First-principles data

Formula	Space group	System	Theory	Remark	Hole mass (harmonic mean over directions) [m_e]
GeSi₄C₅	I4̄m2	under biaxial strain of +1.6% in the (001) plane	LDA	doubtful	0.574